Zr2Ta2WC5 in C2/m, Hf substituting for Zr, 1 in 6 / HSEsol+SOC / D(E) averaged from about 0.4 eV below to about 0.4 eV above EF: 0.214 states/eV per atom
Ta3RhCo8 in P2/m, Sc substituting for Ta (next to 12 Co), 1 in 6 / HISS / D(E) averaged from about 0.4 eV below to about 0.4 eV above EF: 0.233 states/eV per atom
paramelaconite (Cu4O3), P replacing Cu (4-fold site), 1 in 16 / BEEF-vdW (remark: doubtful: it includes the strain energy of another functional's geometry) / energy of substitution: -1.28 eV
Au4Al in P213, (001) surface, 6.9 Å film / hybrid DFT (HSE06) / work function φ: 4.81 eV